Simulation summary

According to r2SCAN+D3(BJ), C18H10Cl2N2O4 (P21/c) (at 6 GPa) has a density ρ of 2.158 g cm⁻³, a minimum first-shell distance around N of 1.089 Å, a d_max from N to its first coordination shell of 1.089 Å and a volumetric strain of -16.70 %. According to r2SCAN, TaSi6CGe6 (R3m) has a density ρ of 4.725 g cm⁻³, a mean nearest-neighbour (NN) spacing of 2.304 Å, an a-axis lattice constant of 3.854 Å, a cell length c of 65.35 Å and an average distance from the Ta site to its first coordination shell of 1.975 Å. At the r2SCAN level, Heusler GaRu2Ti shows a density ρ of 9.510 g cm⁻³, a mean nearest-neighbour (NN) spacing of 2.627 Å, an a-axis lattice constant of 6.067 Å and a mean Ru-site bond distance (CN = 8) of 2.627 Å. At the r2SCAN level, LaTeO (Cmce) shows a density ρ of 6.586 g cm⁻³, a mean nearest-neighbour (NN) spacing of 2.554 Å, an a-axis lattice constant of 14.12 Å, a b lattice parameter of 6.357 Å, a cell length c of 6.349 Å and an average distance from the Te site to its first coordination shell of 2.793 Å. At the HSE06+D3 level, SnF4 (C2/c) shows a density ρ of 5.760 g cm⁻³, a b lattice parameter of 4.893 Å, a cell length c of 6.901 Å and an interaxial angle β in the conventional cell of 94.07 degrees. In experiments on SnF4 (tetragonal, I4/mmm), the density is 4.78 g/cm³ (298 K). According to PBEsol, FeScC2 (Amm2) has a density ρ of 5.061 g cm⁻³, a mean nearest-neighbour (NN) spacing of 1.771 Å, an a-axis lattice constant of 3.192 Å, a b lattice parameter of 4.456 Å, a cell length c of 5.759 Å and a mean Sc-site bond distance (CN = 14) of 2.608 Å. According to r2SCAN, RhBaSi (P213) (-1% biaxial strain in the (110) plane) has a density ρ of 6.131 g cm⁻³, a mean nearest-neighbour (NN) spacing of 2.567 Å, a minimum first-shell distance around Si of 2.362 Å, a d_max from Si to its first coordination shell of 2.380 Å and a (110) out-of-plane strain of 1.275 %. According to r2SCAN+rVV10, Li2GeI4 (I4/mmm) has a density ρ of 3.990 g cm⁻³, a mean nearest-neighbour (NN) spacing of 2.742 Å, an a-axis lattice constant of 5.815 Å, a cell length c of 14.63 Å and a mean I-site bond distance (CN = 2) of 2.835 Å. At the r2SCAN level, Nb4P5 (I4/m) shows a density ρ of 5.666 g cm⁻³, a mean nearest-neighbour (NN) spacing of 2.494 Å, an a-axis lattice constant of 7.870 Å, a cell length c of 4.983 Å and an average distance from the P site to its first coordination shell of 2.527 Å. At the r2SCAN level, Mn3Ba2O5 (Immm) shows a density ρ of 5.864 g cm⁻³, a mean nearest-neighbour (NN) spacing of 2.175 Å, an a-axis lattice constant of 3.760 Å, a b lattice parameter of 4.144 Å, a cell length c of 18.88 Å and an average distance from the Mn site to its first coordination shell of 2.089 Å. At the r2SCAN level, In9PdNi5 (P31m) shows a density ρ of 8.805 g cm⁻³, a mean nearest-neighbour (NN) spacing of 2.639 Å, an a-axis lattice constant of 7.632 Å, a cell length c of 5.358 Å and a mean Pd-site bond distance (CN = 11) of 2.813 Å. According to r2SCAN+D3(BJ), Sn3CuAg8 (P3m1) (at 2 GPa) has a density ρ of 9.639 g cm⁻³, a mean nearest-neighbour (NN) spacing of 2.824 Å, a minimum first-shell distance around Cu of 2.615 Å, a d_max from Cu to its first coordination shell of 2.620 Å and a volumetric strain of -2.539 %. At the r2SCAN level, Ag3Ni4W (I4/mmm) shows a density ρ of 11.36 g cm⁻³, a mean nearest-neighbour (NN) spacing of 2.593 Å, an a-axis lattice constant of 3.915 Å, a cell length c of 14.16 Å and a mean Ni-site bond distance (CN = 12) of 2.683 Å. At the HSE06 level, ZnPbMg2S4 (Pm) shows a density ρ of 3.895 g cm⁻³, a mean nearest-neighbour (NN) spacing of 2.435 Å, an a-axis lattice constant of 6.762 Å, a b lattice parameter of 4.028 Å, a cell length c of 7.719 Å and an interaxial angle β in the conventional cell of 114.3 degrees. At the r2SCAN level, Y2N (P63mc) shows a density ρ of 5.036 g cm⁻³, a mean nearest-neighbour (NN) spacing of 2.421 Å, an a-axis lattice constant of 3.516 Å, a cell length c of 11.82 Å and a mean Y-site bond distance (CN = 3) of 2.429 Å. At the r2SCAN level, Mn6CoFe5 (Immm) shows a density ρ of 6.881 g cm⁻³, a mean nearest-neighbour (NN) spacing of 2.613 Å, an a-axis lattice constant of 3.821 Å, a b lattice parameter of 7.336 Å, a cell length c of 11.50 Å and a mean Mn-site bond distance (CN = 12) of 2.670 Å. According to r2SCAN, Cu4MgCaSr2Sb4 (C2/m) has a density ρ of 5.723 g cm⁻³, a mean nearest-neighbour (NN) spacing of 2.781 Å, an a-axis lattice constant of 18.23 Å, a b lattice parameter of 4.450 Å, a cell length c of 7.728 Å and an interaxial angle β in the conventional cell of 114.7 degrees. According to HSE06, TiIn2FCl4 (P4/mmm) has a density ρ of 3.229 g cm⁻³, a mean nearest-neighbour (NN) spacing of 2.540 Å, an a-axis lattice constant of 7.556 Å, a cell length c of 3.948 Å and a mean In-site bond distance (CN = 16) of 3.697 Å. At the r2SCAN level, AlRh4Nb (F-43m) shows a density ρ of 9.680 g cm⁻³, a mean nearest-neighbour (NN) spacing of 2.663 Å, an a-axis lattice constant of 7.145 Å and a mean Rh-site bond distance (CN = 6) of 2.526 Å. According to PBEsol, Sr3Au2Fe2O5Se2 (I4/mmm) has a density ρ of 7.810 g cm⁻³, a mean nearest-neighbour (NN) spacing of 2.320 Å, an a-axis lattice constant of 3.933 Å, a cell length c of 27.67 Å and a mean Au-site bond distance (CN = 8) of 2.786 Å. At the PBEsol level, AlLuZnSeTe3 (P1) shows a density ρ of 5.544 g cm⁻³, a mean nearest-neighbour (NN) spacing of 2.557 Å, an a-axis lattice constant of 5.854 Å, a b lattice parameter of 5.926 Å, a cell length c of 7.509 Å and a mean Lu-site bond distance (CN = 4) of 2.824 Å. According to r2SCAN, YAuTe2 (P-3m1) has a density ρ of 7.948 g cm⁻³, a mean nearest-neighbour (NN) spacing of 3.025 Å, an a-axis lattice constant of 4.377 Å, a cell length c of 6.815 Å and a mean Au-site bond distance (CN = 6) of 3.003 Å. At the HSE06 level, K2TeI2Br2 (P42/mnm) shows a density ρ of 3.481 g cm⁻³, a mean nearest-neighbour (NN) spacing of 3.064 Å, an a-axis lattice constant of 8.091 Å and a cell length c of 9.029 Å. At the PBEsol level, Ni5Li (R32) (spins alternating (10-10) planes) shows a density ρ of 8.040 g cm⁻³ and a mean nearest-neighbour (NN) spacing of 2.427 Å. According to PBEsol, Nb3Cr5 (Cmmm) has a density ρ of 8.251 g cm⁻³, a mean nearest-neighbour (NN) spacing of 2.575 Å, an a-axis lattice constant of 6.018 Å, a b lattice parameter of 8.526 Å, a cell length c of 4.226 Å and a mean Nb-site bond distance (CN = 8) of 2.606 Å. According to r2SCAN+D3(BJ), SnTe2 (R-3m) has a density ρ of 6.497 g cm⁻³, a mean nearest-neighbour (NN) spacing of 2.966 Å, an a-axis lattice constant of 4.156 Å, a cell length c of 19.16 Å and a mean Te-site bond distance (CN = 3) of 2.966 Å. According to r2SCAN, Ga2AlHf6N3 (C2/m) has a density ρ of 11.44 g cm⁻³, a mean nearest-neighbour (NN) spacing of 2.402 Å, an a-axis lattice constant of 5.527 Å, a b lattice parameter of 9.576 Å, a cell length c of 7.255 Å and an interaxial angle β in the conventional cell of 104.7 degrees. At the PBEsol level, Na2CsOCl (P4/mbm) shows a density ρ of 3.019 g cm⁻³, a mean nearest-neighbour (NN) spacing of 2.636 Å, an a-axis lattice constant of 6.561 Å, a cell length c of 5.886 Å and a mean Na-site bond distance (CN = 2) of 2.320 Å. At the r2SCAN level, Cd4SSe2Te (I-4m2) shows a density ρ of 6.698 g cm⁻³, a mean nearest-neighbour (NN) spacing of 2.787 Å, an a-axis lattice constant of 5.757 Å, a cell length c of 11.48 Å and a mean Cd-site bond distance (CN = 6) of 2.877 Å. According to r2SCAN, YLuTa2N4O2 (Fmm2) has a density ρ of 9.735 g cm⁻³, a mean nearest-neighbour (NN) spacing of 2.087 Å, an a-axis lattice constant of 7.691 Å, a b lattice parameter of 7.758 Å, a cell length c of 8.163 Å and a mean Y-site bond distance (CN = 8) of 2.588 Å. At the r2SCAN+rVV10 level, GeBiS (C2/m) shows a density ρ of 6.455 g cm⁻³, a mean nearest-neighbour (NN) spacing of 2.425 Å, an a-axis lattice constant of 14.73 Å, a b lattice parameter of 3.343 Å, a cell length c of 7.130 Å and an interaxial angle β in the conventional cell of 113.2 degrees. At the PBEsol level, Zn6BeTe7 (R3) shows a density ρ of 5.713 g cm⁻³, a mean nearest-neighbour (NN) spacing of 2.555 Å, an a-axis lattice constant of 11.21 Å, a cell length c of 10.38 Å and a mean Zn-site bond distance (CN = 4) of 2.620 Å.